Computed values

- AlLaZn (space group C2/m, No. 12): r2SCAN C11 115 GPa, C12 26.0 GPa, C13 23.9 GPa, C22 117 GPa, C23 35.1 GPa, C33 110 GPa
- Al7Cu5Sc (space group Imm2, No. 44): r2SCAN C44 81.1 GPa, C55 76.5 GPa, C66 76.2 GPa
- RuCuZnAl (space group Pmmm): r2SCAN C44 44.7 GPa, C55 130 GPa, C66 129 GPa
- Y8NiSe4S3 (space group R-3m): r2SCAN C11 139 GPa, C12 41.4 GPa, C13 55.2 GPa, C33 130 GPa, C44 61.3 GPa, C14 -19.6 GPa
- In2Sr (space group P6_3/mmc, No. 194): r2SCAN C11 85.3 GPa, C12 30.9 GPa, C13 17.8 GPa, C33 60.4 GPa, C44 39.7 GPa
- C3H19NNa2O12P2 (space group P-1, No. 2): r²SCAN+rVV10 C11 64.3 GPa, C12 20.4 GPa, C13 20.6 GPa, C22 63.9 GPa, C23 28.9 GPa, C33 61.1 GPa
- InSnVF6 (space group P1): r²SCAN+U+rVV10 C44 8.1 GPa, C55 15.7 GPa, C66 11.5 GPa, C14 1.3 GPa, C15 -0.4 GPa, C16 0.5 GPa
- Au2PdSn4 (space group C2/m, No. 12): r2SCAN C11 144 GPa, C12 56.3 GPa, C13 50.7 GPa, C22 106 GPa, C23 73.9 GPa, C33 112 GPa
- Ni2Pt4ScTa (space group Pmm2, No. 25): r2SCAN C44 71.0 GPa, C55 70.2 GPa, C66 74.5 GPa
- Mg4NiPd3 (space group R-3m): r2SCAN (remark: elastically unstable) C11 165 GPa, C12 81.9 GPa, C13 59.8 GPa, C33 187 GPa, C44 16.8 GPa, C14 -33.5 GPa
- amarantite (Fe2O(SO4)2·7H2O): r²SCAN+U+rVV10 C44 8.9 GPa, C55 18.1 GPa, C66 13.2 GPa, C14 -3.3 GPa, C15 0.1 GPa, C16 -0.6 GPa
- InMo3Se3 (space group P6_3/m, No. 176): r²SCAN+rVV10 C11 47.4 GPa, C12 22.7 GPa, C13 27.1 GPa, C33 257 GPa, C44 24.6 GPa
- HoAl (space group Pbcm): r2SCAN C11 144 GPa, C12 39.9 GPa, C13 26.6 GPa, C22 145 GPa, C23 36.3 GPa, C33 138 GPa
- K2Co(SeO4)2·6H2O Tutton's salt: r²SCAN+U C44 9.7 GPa, C55 15.4 GPa, C66 8.2 GPa, C15 -4.2 GPa, C25 0.5 GPa, C35 -1.5 GPa
- Co7Ga3 (space group C2/m): r2SCAN C11 358 GPa, C12 83.8 GPa, C13 115 GPa, C22 333 GPa, C23 133 GPa, C33 300 GPa
- Ba3Bi2In4 (space group C2/m, No. 12): r²SCAN+rVV10 C44 22.1 GPa, C55 12.0 GPa, C66 24.2 GPa, C15 0.5 GPa, C25 -9.1 GPa, C35 -0.5 GPa